Computed values

Q: What does r2SCAN on HSE06 geometries give for a substitutional cobalt impurity at the tin site (Co_{Sn}) in rutile tin dioxide (charge +1, spin 1, about C2v symmetry, nucleus: O with 1 Co at 1.81 Å and 2 Sn at 2.13 Å, 1.81 Å from the atom with the most spin) (remark: the ground state is unsure)?
A: The ¹⁷O quadrupolar coupling constant C_Q is -5.91 MHz and the ∫(ρ↑ − ρ↓) dV over the atom's Voronoi cell is 0.101 electrons.